DFT results

Formula & Symmetry & Case & Method & Remark & Formation energy [eV atom⁻¹] \\
\hline
ZrP$_2$ & Pnma, orthorhombic & - & revPBE & doubtful: it includes the strain energy of another functional's geometry & -0.94 \\
Sc$_2$Cd$_2$InGaC$_4$ & I$\bar{4}$2m, tetragonal & - & DFT (PBE) & - & 0.67 \\
HfNbS$_4$ & P2/m, monoclinic & - & DFT (PBE) & doubtful: it includes the strain energy of another functional's geometry & -1.26 \\
Mg$_2$VBr$_6$ & P$\bar{3}$1m, trigonal & - & DFT (PBE) & doubtful: it includes the strain energy of another functional's geometry & -1.28 \\
MoWSe$_4$ & C2/m, monoclinic & freestanding sheet, 1L nanosheet & rev-vdW-DF2 & doubtful: it includes the strain energy of another functional's geometry & -0.52 \\
Al$_4$PAs$_2$Sb & R3m, rhombohedral & - & DFT (r2SCAN) & doubtful: it includes the strain energy of another functional's geometry & -0.52 \\
SnGe3S8 & I-42m & - & PBE+D3(BJ) & - & -0.41 \\
LaY$_2$TaO$_7$ & Cmcm, orthorhombic & - & WC & doubtful: it includes the strain energy of another functional's geometry & -3.49 \\
Cd$_4$TeSe$_3$ & P$\bar{4}$3m, cubic & - & MACE-MPA-0 (machine-learned potential) & - & -0.59 \\
Sr3As4 & Fdd2 & - & PBE+D3(BJ) & doubtful: it includes the strain energy of another functional's geometry & -0.95 \\
Pd$_6$GeSi$_2$ & P$\bar{6}$2m, hexagonal & - & DFT (r2SCAN) & - & -0.61 \\
WMoS$_3$Se & Pm, monoclinic & freestanding sheet, 1L nanosheet & SevenNet-l3i5 (machine-learned potential) & doubtful: it includes the strain energy of another functional's geometry & -0.80 \\